Calculated properties

[r²SCAN+D3(BJ)] Sc2Ga2InN5 (Immm) (remark: doubtful: the cell and its end members may not have kept one structure): enthalpy of mixing ΔH_mix from the Immm end members Sc4InN5 and Ga4InN5 = 40.18 meV atom⁻¹